{"compound": "w-AlN", "system": "Tc_{Al} center, charge -1, spin 5/2, about C3v symmetry, nucleus: N with 3 Al at 1.83 to 1.84 Å and 1 Tc at 2.15 Å, 2.15 Å from the atom with the most spin, mean of 3 alike", "method": "r2SCAN on HSE06 geometries", "remark": "in a test radical the isotropic part was over 25% off the all-electron value", "isotropic ¹⁴N hyperfine coupling a [MHz]": 3.66, "axial ¹⁴N hyperfine coupling b (A∥ = a + 2b) [MHz]": -0.16}
{"compound": "wurtzite GaN", "space_group": "P6_3mc", "system": "Li_{Ga}-Li_{i} complex, charge +1, spin 1, about Cs symmetry, nucleus: N with 3 Ga at 1.94 to 1.98 Å and 1 Li at 1.96 Å, with the most spin, mean of 2 alike", "method": "DD-PBE0 on HSE06 geometries", "isotropic ¹⁴N hyperfine coupling a [MHz]": 11.2, "axial ¹⁴N hyperfine coupling b (A∥ = a + 2b) [MHz]": 17.1, "quadrupole coupling eQVzz/h of ¹⁴N [MHz]": 3.97, "net spin on the atom (in its Voronoi cell) [electrons]": 0.722}
{"compound": "h-BN", "space_group": "P63/mmc", "system": "B on N's site next to B on N's site, at the measured lattice, charge -1, spin 1/2, about Cs symmetry, nucleus: N with 3 B at 1.44 to 1.45 Å, 3.61 Å from the atom with the most spin, mean of 2 alike", "method": "PBEsol on HSE06 geometries", "isotropic ¹⁴N hyperfine coupling a [MHz]": 1.16, "axial ¹⁴N hyperfine coupling b (A∥ = a + 2b) [MHz]": 0.42, "quadrupole coupling eQVzz/h of ¹⁴N [MHz]": 0.11, "net spin on the atom (in its Voronoi cell) [electrons]": 0.009}